- C4N6 in Cmce, at 4 GPa: CAM-B3LYP computed E_g^dir 6.083 eV